B-O bond cleavage in the borosilicate glass cluster model B(OH)F-OSi(OH)3 by HF together with HCl in aqueous solution, reactants plus 3 explicit H2O, preformed etchant complex conc. 1 M, associative mechanism; r2SCAN-D4/SMD//B3LYP-D4 (remark: this method missed its lab check; rough, as its top isn't a saddle); ΔG‡ at 25 °C (maximum rise in G from the reactants or any prior on- or off-path minimum): 32.2 kJ/mol; log10 of the pseudo-first-order Eyring rate constant per bond in s⁻¹ at 25 °C and 1 mol/L preassociated etchant: 7.1
Si–Si oxidation reaction between the HO2⁻ anion and the SiH2(SiH3)–SiH3 molecular cluster model of silicon in water, 1 M etchant, +6 explicit H2O, multi-step oxidation; ωB97M-V/SMD//B3LYP-D4 (remark: this method missed its lab check); Gibbs free energy of activation ΔG‡ at 25 °C for the greatest climb from the reactants or any previously reached minimum: 58.1 kJ/mol; log10(k_Eyring/s⁻¹) per bond at 25 °C with 1 mol/L etchant: 2.6; log10 of the bimolecular Eyring rate constant per bond (L mol⁻¹ s⁻¹, 25 °C, dilute limit): 2.6